First-principles data

trigonal SrBaSeSO8 (P3m1), (10-10) biaxial strain, ε_∥ = +1%, ε_⊥ = 0
functional: mTASK
computed band gap: 6.47 eV

tetragonal AuCuCs2I6 (I4/mmm)
functional: SCAN
computed smallest direct gap: 1.117 eV